Simulation summary

Q: What does LAK on r2SCAN geometries give for an In atom (neighbours O at 2.12, 2.12, 2.50, 2.58 and 2.65 Å; H at 2.02 Å; nearest metal Ga at 3.03 Å; 1.86 Å from the defect) with the most spin in its sphere at an O vacancy holding one H (charge 0; as H on metal; the missing O was bonded to 1 In, 1 Ga and 1 Zn; nearest metals In at 1.9 Å, Ga at 1.9 Å, Zn at 2.3 Å, Ga at 3.5 Å and Ga at 3.7 Å) in In-Ga-Zn oxide (amorphous, 1:4:1 metal atomic ratio) (remark: not checked against measurements; a learned potential made the glass; it may ionize in a larger cell; the isotropic part lacks core polarization; this form is never the stable one in HSE06)?
A: The ¹¹⁵In isotropic hyperfine coupling constant is 6061 MHz, the smallest-magnitude eigenvalue of the In-115 hyperfine matrix is 6022 MHz, the ¹¹⁵In hyperfine coupling tensor principal component (intermediate in magnitude) is 6023 MHz and the principal ¹¹⁵In hyperfine coupling constant of greatest magnitude is 6137 MHz.

Q: What does LAK on r2SCAN geometries give for an In atom (neighbours O at 2.06, 2.17, 2.19, 2.26, 2.28 and 2.34 Å; nearest metal Zn at 3.19 Å; 4.65 Å from the defect) at an O vacancy with one H 3.3 Å away (charge 0; as H on metal; the missing O was bonded to 1 Ga and 3 Zn; the metals nearest to the vacant site are Ga at 1.7 Å, In at 1.9 Å, Zn at 2.2 Å, Ga at 3.3 Å and In at 3.8 Å) in In-Ga-Zn oxide (amorphous, 3:2:1 metal atomic ratio) (remark: not checked against measurements; a learned potential made the glass; the isotropic part lacks core polarization; this form is never the stable one in HSE06)?
A: The ¹¹⁵In isotropic hyperfine coupling constant is 40.2 MHz, the smallest-magnitude eigenvalue of the In-115 hyperfine matrix is 37.8 MHz, the ¹¹⁵In hyperfine coupling tensor principal component (intermediate in magnitude) is 37.9 MHz and the principal ¹¹⁵In hyperfine coupling constant of greatest magnitude is 45.0 MHz.

Q: What does HSE06 on r2SCAN geometries give for the metal with the most spin at an O vacancy (charge +1) in low-density a-InGaZnO₄ (ρ = 4.75 g/cm³) (remark: not checked against measurements; a learned potential made the glass; this method's Ga and In couplings were 30 to 70% too small in two measured radicals; the isotropic part lacks core polarization; such forms are almost never the stable ones; some sites may ionize in a larger cell)?
A: The isotropic hyperfine coupling constant of ¹¹⁵In, mean over 22 sites where the atom is In is 3739 MHz, the isotropic part of the ¹¹⁵In hyperfine tensor (lowest across 22 sites where the atom concerned is In) is 1763 MHz, the isotropic hyperfine coupling constant (hfcc) of indium-115, maximum for the 22 sites in which that atom is indium is 7194 MHz, the 1σ of the ¹¹⁵In Fermi-contact hyperfine coupling across 22 sites where that is In is 1627 MHz, the isotropic ¹¹⁵In hyperfine coupling, mean over the 7 sites where it's bonded to 3 O is 4758 MHz and the isotropic ¹¹⁵In hyperfine coupling, mean over the 13 sites where it's bonded to 4 O is 3169 MHz.

Q: What does HSE06 on r2SCAN geometries give for an In atom (neighbours O at 2.06, 2.12, 2.13 and 2.31 Å; nearest metal Ga at 3.11 Å; 2.02 Å from the defect) with the most spin in its sphere at an O vacancy (charge +1; the missing O was bonded to 1 In and 2 Ga; nearest metals Ga at 2.0 Å, In at 2.0 Å, Ga at 2.5 Å, Ga at 3.0 Å and Ga at 3.4 Å) in amorphous In-Ga-O with In:Ga = 1:2 (remark: not checked against measurements; a learned potential made the glass; this method's Ga and In couplings were 30 to 70% too small in two measured radicals; the isotropic part lacks core polarization; this form is never the stable one in HSE06)?
A: The ¹¹⁵In isotropic hyperfine coupling constant is 3535 MHz, the smallest-magnitude eigenvalue of the In-115 hyperfine matrix is 3444 MHz, the ¹¹⁵In hyperfine coupling tensor principal component (intermediate in magnitude) is 3450 MHz and the principal ¹¹⁵In hyperfine coupling constant of greatest magnitude is 3711 MHz.